Simulation summary

DFT (r2SCAN) predicts that rhombohedral LiAm3TaO6 (space group R-3c) has a convex hull distance ΔE_hull of 20 meV/atom, an energy of cohesion of 5.95 eV per atom, a volumetric mass density of 11.14 g/cm^3 and an energy of formation including the spin-orbit interaction of -2.887 eV per atom.

r²SCAN+U gives monoclinic Al3CrO6 (space group Pc) a B/G of 1.65, a longitudinal sound velocity of 10.2 km s⁻¹, a shear sound velocity of 5.93 km s⁻¹, an average speed of sound of 6.58 km s⁻¹, a Debye temperature of 948 K and an amorphous limit of the lattice thermal conductivity of 2.9 W m-1 K-1.

DFT (r2SCAN) gives orthorhombic LaCo3P2 (space group Pmmn) a Bader volume averaged over La sites of 18.5 Å3, a Bader volume averaged over Co sites of 11.5 Å3 and a Bader volume averaged over P sites of 15.6 Å3.

DFT (r2SCAN) predicts that tetragonal Li2Mg2NiPtIn2 (space group P-4m2) has a worst-axis ρ_0λ of 11.3 ×10⁻¹⁶ Ω m².

DFT (r2SCAN) gives NaCm(SO4)2 (space group P-1) a M_tot of 0.00 μB per formula unit.

DFT (r2SCAN) gives hexagonal LuAgO2 (space group P63/mmc) an Ag 4d PDOS per atom integrated over occupied states of 9.7, a DOS-weighted average of E − E_VBM over occupied Ag 4d states of -2.63 eV, a Lu 5d PDOS per atom integrated over occupied states of 1.2, a DOS-weighted average of E − E_VBM over occupied Lu 5d states of -3.18 eV, a Lu 4f PDOS per atom integrated over occupied states of 14 and a DOS-weighted average of E − E_VBM over occupied Lu 4f states of -2.15 eV.

DFT (r2SCAN) predicts that tetragonal HfZr2Al2 (space group P4/mbm) has a bulk elastic modulus of 116 GPa.

r²SCAN+rVV10 shifted to the HSE06 gap gives P-Cu2MoS4 a n_⊥c (λ = 589 nm) of 3.24 and a n (E ∥ c, λ = 589 nm) of 2.81.

DFT (r2SCAN) predicts that SrAu2Zn9 (space group I41/amd) has a ΔE_f of -0.29 eV per atom.

DFT (r2SCAN) predicts that KSr(BH4)3 (space group Pna21) has a minimum B–H interatomic distance of 1.22 angstrom, a minimum Sr–H interatomic distance of 2.45 angstrom and a minimum K–H interatomic distance of 2.65 angstrom.

r²SCAN+rVV10 predicts that CoPt3Te8 (space group C2/m) has an elastic stiffness C44 of 56.1 GPa, an elastic stiffness C55 of 30.1 GPa, an elastic stiffness C66 of 28.8 GPa, an elastic stiffness C15 of 0.8 GPa, an elastic stiffness C25 of -16.7 GPa and an elastic stiffness C35 of 17.1 GPa.

r²SCAN+rVV10 gives triclinic C14H24N6Rb2 (space group P-1) an elastic stiffness C45 of -0.9 GPa, an elastic stiffness C46 of -1.2 GPa and an elastic stiffness C56 of -0.1 GPa.